| formula | symmetry | theory | formation energy from the elements [eV per atom] |
|---|---|---|---|
| Al<sub>2</sub>SrZn<sub>2</sub> | No. 139 | r²SCAN | -0.3 |
| O<sub>4</sub>SiTi | No. 186 | HSE06 | -3.0 |
| Cs<sub>2</sub>H<sub>5</sub>Na<sub>3</sub> | No. 12 | HSE06 | -0.2 |
| CdSeSn<sub>4</sub>Te<sub>4</sub> | No. 107 | PET-OMAD-S (machine-learned potential) | -0.3 |